Simulation summary

Q: What does r2SCAN+rVV10 give for Ga$_{12}$Se$_{53}$S$_{35}$ glass (remark: a learned potential made the glass)?
A: The density is 3.67 g/cm³.